Calculated properties

r2SCAN+SOC predicts that Sn₃PdAu₄ (Pmm2) has a volume of 21.5 Å³ per atom.